Calculated properties

- bond cleavage in MoO2Br2* forming MoO2Br* + Br* on Si-terminated tetragonal MoSi2(112) after preadsorption of 6.5 Br atoms nm⁻², 1.24 nm² surface supercell: optB88-vdW//rev-vdW-DF2 (remark: the same calculation in rev-vdW-DF2 missed its lab check on clean surfaces' barriers; the surface itself rearranges; it may split as it lands; the layer has a lower arrangement that the search missed; no saddle, and the path may rise further) activation energy along the proposed path, from the adsorbed reactant 0.83 eV